First-principles data

Formula, Space group, Case, Theory, Result
NbMoPt6, #187, +2% axial strain along [0001] at fixed cross-section, PET-OMat-S (machine-learned potential), strain energy 7.431 meV atom⁻¹; tension-positive uniaxial stress 7.253 GPa
NiZn, P4/mmm, on the lattice of PdZn, r²SCAN, N(E) within ~0.2 eV of EF 0.338 states/eV per atom; average electron speed at the Fermi level 7.068 10⁵ m/s; largest atomic spin magnetic moment 0.000 Bohr magnetons